1. SiO2 on Si3N4 (model 2), N atom (bonded to 3 Si at 1.70 to 1.75 Å; 6.5 Å into the amorphous Si3N4 from the interface) in a stack: HSE06 (remark: one small model of the interface) ground-state N partial charge from intrinsic atomic orbitals -1.09 e